Y₆Rh₅Au intermetallic in Cmmm, #65 by r2SCAN -> n(Y 4d) per atom summed over filled states 2.0, occupied Y 4d band centre relative to EF -2.51 eV, n(Rh 4d) per atom summed over filled states 8.4, occupied Rh 4d band centre relative to EF -2.43 eV, n(Au 5d) per atom summed over filled states 9.5, occupied Au 5d band centre relative to EF -5.44 eV
vanadium oxide (VO) in Pmmn, #59 by r2SCAN+U -> elastic modulus c44 61.7 GPa, elastic modulus c55 195 GPa, elastic modulus c66 67.2 GPa
Ca2Ni4As3P in P-4m2 by r2SCAN -> average Bader charge of Ca 1.41 e, average Bader charge of Ni -0.09 e, average Bader charge of As -0.62 e, average Bader charge of P -0.59 e
dysprosium platinum phosphide (DyPtP) in P-6m2, #187 by r2SCAN -> electric field gradient (EFG) Vzz at phosphorus nuclei -4.37 ×10²¹ V/m², P quadrupolar asymmetry parameter ηQ 0.00